At the r2SCAN level, cuprite (Cu$_2$O) (ε = +1.5% along [001], all other strain components zero) shows a calculated smallest direct gap of 0.628 eV. When unstrained Cu2O (Pn-3m) is measured, the band gap is 2.1 eV (298 K).

At the PBEsol level, YScN$_2$ (yttrium scandium nitride) [P4/mmm, tetragonal] shows a calculated band gap of 0.00 eV.

According to PBEsol, Sn$_3$Si$_5$ (tin silicide) [P$\bar{4}$3m, cubic] (keeping the Sn$_3$Ge$_5$ lattice) has a calculated smallest direct gap of 0.366 eV.

According to LDA, ZnCaSSe [P3m1, trigonal] has a density of 3.589 g/cm³, a mean distance to the nearest neighbour of 2.455 Å, a lattice constant a of 4.057 Å, a lattice constant c of 14.05 Å and a mean distance from the Ca site to its 4 nearest neighbours of 2.683 Å.

According to GFN1-xTB (tight binding), Al$_4$Ga$_4$P$_7$As [P3m1, trigonal] (-1% uniaxial deformation along [0001]) has a volume of 21.9 Å³ per atom.

At the PBEsol+U level, LiCuS (lithium copper sulfide) [F$\bar{4}$3m, cubic] (at 8 GPa) (remark: without LO-TO splitting) shows a highest zone-center phonon frequency of 433 cm⁻¹.

According to PBEsol, Sc$_3$TiN$_4$ (scandium titanium nitride) [Pm$\bar{3}$m, cubic] (+2% uniaxial deformation along [111]) (remark: doubtful) has a density of states within about 0.2 eV of the Fermi level of 0.163 states/eV per atom.

At the HSE06 level, YScGaN$_3$ (yttrium scandium gallium nitride) [P3m1, trigonal] (keeping the YScInN$_3$ lattice) shows a calculated smallest direct gap of 2.454 eV.

At the rigid-ion Morse (force field) level, BaSr$_2$Zr$_3$O$_9$ (barium strontium zirconium oxide) [P$\bar{3}$m1, trigonal] shows a shear modulus (Hill average) of 101.4 GPa, a Young's modulus (Hill average) of 256.3 GPa, an elastic constant C11 of 309.3 GPa, an elastic constant C12 of 103.6 GPa, an elastic constant C13 of 130.4 GPa and an elastic constant C33 of 280.7 GPa.

At the LAK level, ScTaSe2Te2 [P-6m2] shows a calculated band gap of 0.00 eV.

According to CHGNet 0.3.0 (machine-learned potential), SnSi3 [R3m] (remark: without LO-TO splitting) has a highest zone-center phonon frequency of 320 cm⁻¹.

According to PBE, Tb2BiO2 [I4/mmm] (-3% biaxial strain in the (100) plane) (remark: doubtful) has an energy relative to the unstrained cell of 12.44 meV/atom.

At the LDA level, GeSe [F$\bar{4}$3m, cubic] (remark: doubtful: it includes the strain energy of another functional's geometry) shows an energy relative to the rocksalt structure of 360.5 meV/atom.

At the PBEsol level, La2PdTi3O10 [I-4m2] shows a formation energy of -2.95 eV per atom.

According to PBEsol0, In$_2$Ge$_2$O$_7$ [Fd$\bar{3}$m, cubic] has a calculated band gap of 3.73 eV. Experimentally, In2Ge2O7 (C2/m) has a band gap of 4.43 eV.

According to LDA, a 2D slab of CrTe$_2$ (chromium telluride) (uniaxial strain ε$_{xx}$ = -0.8%, x ∥ shortest lattice vector) has a net magnetic moment of 0.79 μB per atom.

According to PBEsol, rhombohedral Sb [R$\bar{3}$m, rhombohedral] ((11$\bar{2}$0)-plane biaxial strain: +0.75%) (remark: doubtful) has an energy relative to the unstrained cell of 0.511 meV/atom.

According to SevenNet-l3i5 (machine-learned potential), C54 TiSi2 [Fddd] (+3% biaxial strain in the (010) plane, other dimensions held) has an energy relative to the unstrained cell of 29.64 meV/atom and a mean in-plane stress, positive in tension of 10.17 GPa.

At the HSE06 level, a 2D slab of VOCl (strained +1% along both in-plane axes) (remark: doubtful: this k-mesh is coarse for a metal) shows an electron affinity of 4.72 eV.

At the PBEsol level, the Ti-W-Ru compound Ti$_3$W$_3$Ru$_7$ [R3m, rhombohedral] ((0001)-plane biaxial strain: -2.4%) shows a volume of 14.4 Å³ per atom.

At the r2SCAN level, L12 YPt3 [Pm-3m] (remark: without LO-TO splitting) shows a highest zone-center phonon frequency of 197 cm⁻¹.

According to MACE-MPA-0 (machine-learned potential), Ga$_3$In$_3$B$_2$N$_8$ [P3m1, trigonal] has a lowest optical phonon at the zone centre (negative if imaginary) of -134.4 cm⁻¹.

At the PBEsol level, the Au-Cd compound Au$_3$Cd$_2$ [C2/m, monoclinic] (ε = +1% along [010], all other strain components zero) shows a calculated band gap of 0.00 eV.

According to LDA, cubic TaAgO$_3$ ((001)-plane biaxial strain: -2%) (remark: without LO-TO splitting) has a highest zone-center phonon frequency of 694 cm⁻¹.

At the PBEsol level, Pb$_4$S$_3$Se [R$\bar{3}$m, rhombohedral] ((0001)-plane biaxial strain: -3%) shows a lattice constant a of 4.079 Å, a lattice constant c of 42.55 Å, a density of 8.158 g/cm³, a mean distance to the nearest neighbour of 2.938 Å, a shortest distance from Se to its first shell of neighbours of 3.008 Å and a longest distance from Se to its first shell of neighbours of 3.008 Å.

According to revTPSS, the Ta-Ni compound TaNi$_3$ [I4/mmm, tetragonal] (keeping the TaPd$_3$ lattice) has a net magnetic moment of 0.00 μB per atom.

At the SCAN level, SbBP2 [P-3m1] (remark: doubtful: it includes the strain energy of another functional's geometry) shows a formation energy of 0.07 eV per atom.

At the SevenNet-0 (machine-learned potential) level, Ti$_2$C (titanium carbide) [Fd$\bar{3}$m, cubic] ((001)-plane biaxial strain: -3%) shows a volume of 13.0 Å³ per atom.

At the RPBE level, MgCd2O3 [P3m1] shows a calculated smallest direct gap of 0.416 eV.

According to PBE, NaLiTa$_2$O$_6$ (sodium lithium tantalum oxide) [R32, rhombohedral] (+4.5% uniaxial deformation along [1$\bar{1}$00]) (remark: doubtful) has a hole mass (harmonic mean over directions) of 3.174 m_e.

At the PBE level, InGaO$_2$ (indium gallium oxide) [P3m1, trigonal] (remark: doubtful) shows a density of states within about 0.2 eV of the Fermi level of 0.124 states/eV per atom.

At the GW (G₀W₀@PBEsol) level, TiSiO$_4$ [Cmmm, orthorhombic] shows a calculated smallest direct gap of 2.944 eV.